DFT results

Q: What does DFT (PBEsol) give for the band of the symmetric Si-Cl stretch of Cl bonded to Si (mixed with the motion of the slab's own bonds; skeletal bend at Si bonded to three Cl and O; one mode per cell) at the reacting site before the step O-H* + O-SiCl3* → (O)2SiCl2* + HCl (earlier: SiCl4 binds at O-H and loses Cl as HCl) on amorphous SiO2 with 4.1 OH per nm² (1.5 nm² cell) (remark: such values missed their lab check in r2SCAN+rVV10; one small patch, and a learned potential made the glass; less sure, as it couples to atoms that were held)?
A: The harmonic normal-mode frequency is 448 cm-1.

Q: What does r²SCAN+rVV10 give for the band of the antisymmetric deformation of CH3 bonded to N (mixed with the antisymmetric deformation of CH3 bonded to C; the lower in wavenumber of 2 such; one mode per cell) at the reacting site after the step Si-H* + Hf(NEtMe)4 → Si-NEtMe* + HfH(NEtMe)3 on Si(100)-(2×1), with one H on each dimer atom (1.2 nm² cell) (remark: the product may have lower forms)?
A: The harmonic normal-mode frequency is 1467 cm-1 and the harmonic wavenumber ν̃ of the deuterated analogue (D instead of H) is 1059 cm-1.